First-principles data

Crystal; Space group; Functional; Remark; Largest atomic moment [μB]; Magnetisation [T]; Lead of parallel spins over the best other order [meV per magnetic atom]
Li2(IO3)2(O2); P1; PBEsol; the magnetic order is undecided; 0.53; 0.13; 0.0